First-principles data

crystal; symmetry; case; functional; Seebeck coefficient S at 300 K and zero doping for a scattering rate proportional to the density of states [μV K⁻¹]
Bi₃PbPt₄HfY₃; P4̄3m; temperature: 300; scattering in proportion to the density of states in r²SCAN with spin-orbit coupling; -7
Na2HgSn; Cmcm; temperature: 300; scattering in proportion to the density of states in r²SCAN with spin-orbit coupling; -25